{"compound": "PtV5", "space_group": "Cmmm, orthorhombic", "method": "HISS", "remark": "without LO-TO splitting", "highest zone-center phonon [cm⁻¹]": 369}
{"compound": "AlCaSr2", "space_group": "P4mm, tetragonal", "method": "MACE-MPA-0 (machine-learned potential)", "remark": "without LO-TO splitting", "highest zone-center phonon [cm⁻¹]": 184}
{"compound": "PtTiGe", "space_group": "P-6m2, hexagonal", "method": "SevenNet-0 (machine-learned potential)", "shear modulus (Hill average) [GPa]": 28.40, "Young's modulus (Hill average) [GPa]": 80.19, "elastic constant C11 [GPa]": 197.4, "elastic constant C12 [GPa]": 163.3, "elastic constant C13 [GPa]": 121.8, "elastic constant C33 [GPa]": 173.6}
{"compound": "WNb4", "space_group": "R-3m, rhombohedral", "method": "DFT (r2SCAN)", "volume [Å³ per atom]": 17.5}